Task: estimate the DFT-LDA result for a neutral indium-site vacancy (V_In) (site 2 of 2) in In₂Ga₃AlSb₆ (P1, No. 1) (24-atom cell, from the pure elements) (remark: doubtful: it includes the strain energy of another functional's geometry).
Answer: defect formation enthalpy ΔHf 2.7 eV

Q: What does PBE+D3 give for a neutral tin-site vacancy (V_Sn) (next to 5 S and 1 Se) in ordered SnS₁.₅Se₀.₅ (Imm2, No. 44) (24-atom cell, from the pure elements) (remark: doubtful: it includes the strain energy of another functional's geometry)?
A: The defect formation enthalpy ΔHf is 3.0 eV.

Task: estimate the DFT (PBEsol) result for neutral interstitial boron (Bᵢ) in C15 ZrZn₂ (Fd3̄m, No. 227) (24-atom cell, Zr-rich).
Answer: defect formation enthalpy ΔHf 1.3 eV

Q: What does MACE-MPA-0 (machine-learned potential) give for a neutral O interstitial in TiRhCu2Al8 (P422) (24-atom cell, from the pure elements)?
A: The defect formation enthalpy ΔHf is -4.2 eV.

Q: What does DFT (PBE) give for a neutral Li interstitial in Li6LaYBi4 (P2/m) (24-atom cell, from the pure elements)?
A: The defect formation enthalpy ΔHf is 0.6 eV.

Q: What does r2SCAN meta-GGA give for a neutral aluminum-site vacancy (V_Al) (site 3 of 5) in ordered AlP₀.₄As₀.₆ (R3m, No. 160) (70-atom cell, from the pure elements) (remark: doubtful: it includes the strain energy of another functional's geometry)?
A: The defect formation enthalpy ΔHf is 5.3 eV.

Q: What does r2SCAN+SOC give for neutral interstitial hydrogen (Hᵢ) in ordered Mg₁.₅Zn₀.₅In (P6̄2m, No. 189) (36-atom cell, from the pure elements) (remark: doubtful: it includes the strain energy of another functional's geometry)?
A: The defect formation enthalpy ΔHf is 0.3 eV.

Q: What does r2SCAN meta-GGA give for a neutral silicon-site vacancy (V_Si) (site 1 of 4) in ordered W₀.₇₅Mo₀.₂₅Si₂ (P2/m, No. 10) (24-atom cell, from the pure elements)?
A: The defect formation enthalpy ΔHf is 2.9 eV.

Q: What does r2SCAN meta-GGA give for a neutral Si vacancy (next to 3 Ge, 1 Mo, 2 Si and 4 W) in W2MoGeSi5 (Cm) (27-atom cell, from the pure elements)?
A: The defect formation enthalpy ΔHf is 2.3 eV.

Task: estimate the DFT (PBEsol) result for a neutral Pb-on-Ba antisite in Ba2ZrPbO6 (Fm-3m) (40-atom cell, from the pure elements).
Answer: defect formation enthalpy ΔHf 4.5 eV

Task: estimate the optB88-vdW result for a neutral Sn-on-Se antisite (next to 3 Sn) in SnPtSe4 (P-3m1) (24-atom cell, from the pure elements) (remark: doubtful: it includes the strain energy of another functional's geometry).
Answer: defect formation enthalpy ΔHf 1.2 eV

Task: estimate the PET-OMAD-S (machine-learned potential) result for a neutral N vacancy (next to 2 Hf, 2 Ti and 2 Zr) in HfZr2TiN4 (I4/mmm) (32-atom cell, from the pure elements).
Answer: defect formation enthalpy ΔHf 3.0 eV

Q: What does DFT (PBE) give for a neutral lead-site vacancy (V_Pb) (next to 3 S and 3 Se) in Pb₃SSeTe (P3m1, No. 156) (24-atom cell, from the pure elements)?
A: The defect formation enthalpy ΔHf is 2.2 eV.

Q: What does DFT (PBE) give for a neutral lithium-site vacancy (V_Li) in ordered Cs₀.₅Li₀.₅Br (P4/nmm, No. 129) (32-atom cell, from the pure elements)?
A: The defect formation enthalpy ΔHf is 3.8 eV.

Task: estimate the SevenNet-l3i5 (machine-learned potential) result for a neutral copper-site vacancy (V_Cu) in C15 MgCu₂ (24-atom cell, Cu-rich).
Answer: defect formation enthalpy ΔHf 0.9 eV

Q: What does PBE+D3 give for a neutral indium-site vacancy (V_In) in ordered Cd₀.₅Zn₀.₅In₂O₄ (F4̄3m, No. 216) (28-atom cell, from the pure elements) (remark: doubtful: it includes the strain energy of another functional's geometry)?
A: The defect formation enthalpy ΔHf is 8.4 eV.

Q: What does MACE-MPA-0 (machine-learned potential) give for a neutral Si vacancy (next to 6 Co, 1 Cr and 6 Si) in CrCo3Si4 (R3) (32-atom cell, from the pure elements)?
A: The defect formation enthalpy ΔHf is 2.4 eV.

Task: estimate the vdW-DF result for a neutral oxygen-site vacancy (V_O) (site 4 of 4) in ordered Hf₀.₅Ti₀.₅O₂ (P2₁, No. 4) (24-atom cell, from the pure elements) (remark: doubtful: it includes the strain energy of another functional's geometry).
Answer: defect formation enthalpy ΔHf 5.4 eV

Task: estimate the SevenNet-0 (machine-learned potential) result for a neutral antimony-on-cobalt antisite defect (Sb_Co) in costibite (CoSbS) (24-atom cell, from the pure elements).
Answer: defect formation enthalpy ΔHf 1.6 eV

Task: estimate the WC result for a neutral silicon-site vacancy (V_Si) in Hf₃Si₃N₈ (R3, No. 146) (28-atom cell, from the pure elements) (remark: doubtful: it includes the strain energy of another functional's geometry).
Answer: defect formation enthalpy ΔHf 7.5 eV

Q: What does rVV10 give for a neutral antimony-on-tellurium antisite defect (Sb_Te) (next to 3 Ga) in Ge₂SbGaTe₅ (P3m1, No. 156) (36-atom cell, from the pure elements)?
A: The defect formation enthalpy ΔHf is 0.5 eV.

Q: What does DFT-LDA give for a neutral S vacancy (site 1 of 4) in ZrSn3S8 (C2/m) (24-atom cell, from the pure elements)?
A: The defect formation enthalpy ΔHf is 2.0 eV.

Task: estimate the DFT (PBEsol) result for a neutral Ge vacancy in MgCoGeO4 (Imma) (28-atom cell, from the pure elements) (remark: doubtful).
Answer: defect formation enthalpy ΔHf 4.6 eV

Q: What does DFT (PBEsol) give for a neutral germanium-site vacancy (V_Ge) (next to 3 Si and 1 Sn) in ordered Sn₀.₂₅Si₀.₂₅Ge₀.₅ (R3m, No. 160) (28-atom cell, from the pure elements)?
A: The defect formation enthalpy ΔHf is 1.4 eV.

Task: estimate the SevenNet-l3i5 (machine-learned potential) result for a neutral O vacancy (next to 3 Al and 1 Zn) in MgZnAl4O8 (F-43m) (28-atom cell, from the pure elements).
Answer: defect formation enthalpy ΔHf 6.2 eV

Q: What does DFT (PBEsol) give for a neutral Al-on-Sc antisite (site 2 of 2) in Sc2GaAlO6 (R3) (40-atom cell, from the pure elements)?
A: The defect formation enthalpy ΔHf is 1.5 eV.

Task: estimate the DFT-LDA result for a neutral Mg-on-Cd antisite in MgCdSSe (P3m1) (36-atom cell, from the pure elements) (remark: doubtful: it includes the strain energy of another functional's geometry).
Answer: defect formation enthalpy ΔHf -1.5 eV

Task: estimate the rev-vdW-DF2 result for a neutral selenium-site vacancy (V_Se) (site 3 of 7) in ordered WS₀.₂₅Se₁.₇₅ (Pm, No. 6) (24-atom cell, from the pure elements) (remark: doubtful: it includes the strain energy of another functional's geometry).
Answer: defect formation enthalpy ΔHf 3.0 eV

Task: estimate the DFT (PBEsol) result for neutral interstitial hydrogen (Hᵢ) in W₃Ag (Pm3̄m, No. 221) (32-atom cell, W-rich).
Answer: defect formation enthalpy ΔHf -0.1 eV

Q: What does DFT (PBE) give for a neutral lithium-site vacancy (V_Li) (site 2 of 3) in Li₂MgSi (P4̄3m, No. 215) (32-atom cell, from the pure elements) (remark: doubtful: it includes the strain energy of another functional's geometry)?
A: The defect formation enthalpy ΔHf is 0.7 eV.

Q: What does DFT (PBEsol) give for a neutral tungsten-site vacancy (V_W) in vacancy-ordered double perovskite Rb₂WCl₆ (Fm3̄m, No. 225) (36-atom cell, from the pure elements)?
A: The defect formation enthalpy ΔHf is 2.9 eV.

Q: What does DFT (PBEsol) give for a neutral Se vacancy (next to 3 Ge and 3 Se) in GeSb2Se4 (R-3m) (28-atom cell, from the pure elements)?
A: The defect formation enthalpy ΔHf is 0.6 eV.